When a sheet of HfZr2TiS8 is calculated with SCAN, the ionization potential is 6.6 eV.